Computed values

## RhLi7 (space group Fm-3m)
MACE-MPA-0 (machine-learned potential) results
lowest optical phonon at the zone centre (negative if imaginary): 75.58 cm⁻¹

## WFe3Ni4 (space group I4/mmm)
DFT-PBEsol results
density of states within about 0.2 eV of the Fermi level: 0.966 states/eV per atom
spin polarisation near the Fermi level: -26.11 %
largest spin moment on one atom: 2.534 μB

## Ge6Si5C3 (space group Cm)
SevenNet-0 (machine-learned potential) results
remark: doubtful: it relaxed to a cell whose proportions differ from the given one's by over 8%
volume: 17 Å³/atom

## LiMg2AlSe4 (space group I-4)
HSE12+SOC results
mean electron effective mass: 0.22 m_e

## InAl3P3N (space group Pmm2)
MS2 results
computed smallest direct gap: 1.267 eV

## ScIr2Cd (space group Fm-3m)
LDA (VWN) results
density of states within about 0.2 eV of the Fermi level: 0.537 states/eV per atom
mean Fermi velocity: 5.987 10⁵ m/s

## Sc8Si2N2Se3S (space group C2/m)
DFT-PBEsol results
density of states within about 0.4 eV of the Fermi level: 0.334 states/eV per atom

## CO2-III, at 0.5 GPa
HSE06+D3 results
computed smallest direct gap: 8.863 eV
hole mass (harmonic mean over directions): 2.775 m_e